| crystal | symmetry | system | method | first-stage gravimetric O<sub>2</sub> release capacity [%] |
|---|---|---|---|---|
| TlLiO<sub>2</sub> | I4<sub>1</sub>/amd, tetragonal | - | r²SCAN | 3.9 |
| Co<sub>4</sub>BaRa<sub>3</sub>O<sub>12</sub> | Pmm2, orthorhombic | - | r2SCAN+U | 1.3 |
| TlNa<sub>3</sub>Rb<sub>2</sub>O<sub>4</sub> | P2<sub>1</sub>/m, monoclinic | - | r²SCAN | 2.4 |
| KGeIO6 | P312 | - | r²SCAN | 4.8 |
| K2O3(ClO4) | Pmn21 | species: O2, start: crystal | r²SCAN | 35.5 |
| BaNdFe2O5 | P4/mmm | - | r2SCAN+U | 1.5 |
| cubic BaFeO3 | Pm-3m | - | r²SCAN | 3.3 |
| KTlO2 | I-42d | - | r²SCAN | 5.8 |
| lithium perchlorate | Cmcm, orthorhombic | species: O2, start: crystal | r²SCAN | 60.2 |
| BiCaNa<sub>3</sub>O<sub>5</sub> | P-1, triclinic | - | r²SCAN | 2.0 |
| OsBa<sub>2</sub>KO<sub>6</sub> | P2<sub>1</sub>/c, monoclinic | - | r²SCAN | 1.3 |
| Sr2GdOsO6 | C2/m | - | r²SCAN | 6.5 |
| Sr2CoO4 | I4/mmm | - | r2SCAN+U | 1.9 |
| ZrMgLa<sub>2</sub>O<sub>6</sub> | C2/m, monoclinic | - | r²SCAN | 5.4 |
| CoK<sub>3</sub>O<sub>4</sub> | I-42m, tetragonal | - | r2SCAN+U | 3.3 |
| Ag<sub>4</sub>Ba<sub>3</sub>KO<sub>8</sub> | I4/mmm, tetragonal | - | r²SCAN | 1.6 |